Within r2SCAN ΔSCF, an O atom (bonded to 2 Al at 1.73 to 1.84 Å and 1 Mg at 1.93 Å; bonded to the added Mg; 3.8 Å into the amorphous Al2O3 from the electrode's outer plane) at Mg on Al's site (2.5 Å into the amorphous Al2O3 from the electrode's outer plane) in a stack of Mo(110)/amorphous Al₂O₃/Mo(110) with an excess of 6.2 O atoms nm⁻² (remark: atoms' shifts narrowly missed their lab check; one small model of the interface; the stack has a lower, rebuilt form; the shift's zero is unsure by a few tenths of an eV) is found to have a core-level O 1s binding-energy shift (relative to the mean line 3 to 5.5 Å from the metal in the amorphous Al2O3 without the defect) of -1.07 eV.
Within PBEsol ΔSCF on r2SCAN geometries, the point defect Al_{Zn} in wurtzite zinc oxide (P6₃mc, no. 186) (charge +1, atom: O with 1 Al at 1.79 Å and 3 Zn at 2.05 to 2.06 Å, 1.8 Å from the defect) (remark: such values missed their lab check) is found to have a core-level O 1s binding-energy shift (relative to the perfect crystal) of 0.92 eV.
An O atom (of a hydroxyl; neighbours Ga at 1.90 Å (which has 4 O), Zn at 2.06 Å (4 O), Zn at 2.24 Å (5 O); H at 1.008 Å; 1.01 Å from the defect) at interstitial H (charge -1; as a hydroxyl; nearest metals Zn at 2.3 Å, Ga at 2.5 Å, Ga at 2.5 Å, Zn at 2.6 Å and Zn at 2.8 Å) in amorphous 2:1:2 indium-gallium-zinc oxide was studied in HSE06 ΔSCF on r2SCAN geometries (remark: a learned potential made the glass; metals trap two of the electrons, and in HSE06 such forms are almost never as stable as charge +1; without the cell's charged background, about 0.2 eV higher per unit of positive charge), where its core-level O 1s binding-energy shift (relative to its element's mean in the defect-free film) equals 1.35 eV.
Within LAK ΔSCF on r2SCAN geometries, an O atom (neighbours Ga at 1.86 Å (which has 4 O), Ga at 1.86 Å (4 O), Ga at 1.88 Å (4 O)) in low-density a-InGaZnO₄ model with ρ = 5.24 g·cm⁻³ (sample 7, generated by quenching, no defect introduced) (remark: not checked against measurements; a learned potential made the glass) is found to have a core-level O 1s binding-energy shift (relative to its element's mean in the defect-free film) of 0.84 eV.
Within PBEsol ΔSCF on HSE06 geometries, an O atom (bonded to 3 Sn at 1.98 to 2.05 Å; 0.9 Å into the rutile SnO2 from the interface) in a stack of amorphous SiO2 on rutile SnO2(101) (remark: atoms' shifts narrowly missed their lab check; one small model of the interface) is found to have a core-level O 1s binding-energy shift (relative to the mean line inside the rutile SnO2) of -0.06 eV, an initial-state part of the O 1s shift (relative to the mean line inside the rutile SnO2) of -0.26 eV and a final-state (screening) part of the O 1s shift (relative to the mean line inside the rutile SnO2) of 0.20 eV.
The Oᵢ–Oᵢ pair in monoclinic hafnium oxide (charge +2, atom: O with 2 O at 1.47 to 1.51 Å and 2 Hf at 2.29 to 2.54 Å, part of the defect) was studied in PBEsol ΔSCF on r2SCAN geometries (remark: such values missed their lab check; less sure, as charge may have moved towards the hole), where its core-level O 1s binding-energy shift (relative to the mean over O's sites in the perfect crystal) equals 4.88 eV.
Within HSE06 ΔSCF on r2SCAN geometries, an O atom (neighbours Ga at 1.89 Å (which has 4 O), Ga at 1.91 Å (4 O), Zn at 2.11 Å (4 O), Zn at 2.20 Å (4 O)) in amorphous Ga-Zn-O with Ga:Zn = 2:1 (sample 2, generated by quenching, no defect introduced) (remark: not checked against measurements; a learned potential made the glass) is found to have a core-level O 1s binding-energy shift (relative to its element's mean in the defect-free film) of 0.58 eV.
An O atom (of a hydroxyl; neighbours Ga at 1.96 Å (which has 4 O), Ga at 2.15 Å (6 O), Ga at 2.25 Å (5 O); H at 0.979 Å; 0.98 Å from the defect) at interstitial H (charge +1; as a hydroxyl; nearest metals Ga at 2.5 Å, Ga at 2.7 Å, Ga at 2.8 Å, Ga at 2.8 Å and Ga at 2.8 Å) in amorphous-phase Ga₂O₃ was studied in LAK ΔSCF on r2SCAN geometries (remark: a learned potential made the glass; without the cell's charged background, about 0.2 eV higher per unit of positive charge), where its core-level O 1s binding-energy shift (relative to its element's mean in the defect-free film) equals 1.87 eV.
Within HSE06 ΔSCF on r2SCAN geometries, an O atom (of a hydroxyl; neighbours In at 2.12 Å (which has 5 O), In at 2.23 Å (6 O), In at 2.25 Å (6 O); H at 0.984 Å; 0.98 Å from the defect) at interstitial H (charge -1; as a hydroxyl; nearest metals In at 2.6 Å, In at 2.6 Å, In at 2.6 Å, In at 2.8 Å and In at 3.1 Å) in amorphous In-Ga-O with In:Ga = 3:1 (remark: a learned potential made the glass; it may ionize in a larger cell; metals trap two of the electrons, and in HSE06 such forms are almost never as stable as charge +1; includes a lasting rearrangement of the glass; without the cell's charged background, about 0.2 eV higher per unit of positive charge) is found to have a core-level O 1s binding-energy shift (relative to its element's mean in the defect-free film) of 1.19 eV.
An O atom (in C4H10O2Si; bonded to C and Si; one of 2 alike) of the adsorbed product of the step O-H* + O-Si(OEt)3* → (O)2Si(OEt)2* + EtOH (earlier: Si(OEt)4 binds at O-H and loses OEt as EtOH) on amorphous SiO2 with 4.1 OH per nm² (coverage 0.69 per nm²) was studied in PBEsol ΔSCF on r2SCAN+rVV10 geometries (remark: not checked against measurements; one small patch, and a learned potential made the glass; the surface is metastable, as it has a lower form; the product may have lower forms), where its core-level O 1s binding-energy shift (relative to O bonded to C and Si in gaseous Si(OEt)4) equals 0.49 eV.
Within PBEsol ΔSCF on r2SCAN geometries, an O atom (bonded to 3 Hf at 2.06 to 2.18 Å; 4.4 Å into the monoclinic HfO2(010) from the electrode's outer plane) in a stack of monoclinic HfO₂(010) slab contacted on both sides by TiN(001) (remark: atoms' shifts narrowly missed their lab check; one small model of the interface; the stack has a lower, rebuilt form; the shift's zero is unsure by a few tenths of an eV) is found to have a core-level O 1s binding-energy shift (relative to the mean line 3 to 5.5 Å from the metal in the monoclinic HfO2(010)) of 0.29 eV, an initial-state part of the O 1s shift (relative to the mean line 3 to 5.5 Å from the metal in the monoclinic HfO2(010)) of 0.24 eV and a final-state (screening) part of the O 1s shift (relative to the mean line 3 to 5.5 Å from the metal in the monoclinic HfO2(010)) of 0.05 eV.
Within HSE06 ΔSCF on r2SCAN geometries, the O_{N}–O_{N} pair in beta-silicon nitride (charge 0, on the N site with 3 Si at 1.73 to 1.74 Å, atom: O with 2 Si at 1.61 to 1.62 Å, part of the defect) (remark: such values missed their lab check) is found to have a core-level O 1s binding-energy shift (relative to O on N's site at charge +1) of -2.61 eV.